DFT results

K7Cs2Br9 (Amm2)
functional: r²SCAN+rVV10
theoretical density: 2.82 g cm⁻³
ΔE vs. competing phases: 83 meV atom⁻¹
atomization energy per atom: 3.10 eV/atom

Cu3Te (R-3m)
functional: rev-vdW-DF2
formation energy per atom: -0.01 eV/atom